Calculated properties

According to r2SCAN+rVV10 shifted to the HSE06 gap, C20H10F2N2O2 in P-1 has an E_onset (direct absorption, α = 1/μm) of 3.82 eV, a calculated absorption onset energy minus bandgap of 0.07 eV, an E_onset (direct absorption, α = 10/μm) of 3.84 eV, a 589 nm absorption coefficient due to k-conserving transitions of 0.00 per μm and an ideal solar cell efficiency for a 0.5 μm thick absorber with direct absorption only of 0.2 %. According to DFT-r2SCAN, PtInSb in F-43m has an ε″ (interband, 3 eV) of 19 and an ε″ (interband, 5 eV) of 7.6. According to DFT-r2SCAN, Zr6Co2Rh in Immm has an average Bader charge of Zr of 1.02 e, an average Bader charge of Co of -1.88 e and an average Bader charge of Rh of -2.37 e. According to r2SCAN+rVV10 shifted to the HSE06 gap, NaZn2GaCl6 in C2/c has an E_onset (direct absorption, α = 1/μm) of 4.39 eV, a calculated absorption onset energy minus bandgap of 0.06 eV, an E_onset (direct absorption, α = 10/μm) of 4.64 eV, a 589 nm absorption coefficient due to k-conserving transitions of 0.00 per μm and an ideal solar cell efficiency for a 0.5 μm thick absorber with direct absorption only of 0.0 %. At the r2SCAN+rVV10 level, BaZnSiS4 in Fdd2 shows a n(Ba 5p) per atom summed over filled states of 6.0, a normalized first moment of the occupied Ba 5p projected density of states about the VBM of -11.51 eV, a n(Zn 3d) per atom summed over filled states of 10, a normalized first moment of the occupied Zn 3d projected density of states about the VBM of -5.75 eV, a n(Si 3p) per atom summed over filled states of 2.2 and a n(S 3p) per atom summed over filled states of 5.0. At the r2SCAN+rVV10 level, KNaPo5 in Cm shows a minimum Po–Po interatomic distance of 3.06 Å, a nearest-neighbour bond length d(Na–Po) of 3.46 Å and a nearest-neighbour bond length d(K–Po) of 3.58 Å. At the r2SCAN+rVV10 level, La4Bi2SbTe in P2/m shows a Vzz at the Sb nucleus of 1.55 ×10²¹ V/m², a Sb quadrupolar asymmetry parameter ηQ of 0.69, a Sb quadrupolar coupling magnitude of 20.4 MHz, a highest-frequency Sb NQR line of 5.68 MHz, a Vzz at the Te nucleus of 1.64 ×10²¹ V/m² and a Te quadrupolar asymmetry parameter ηQ of 0.66. According to r2SCAN+rVV10, C24H16Cu2FeI4N8 in P-1 has an effective mass of electrons of 2.80 m_e.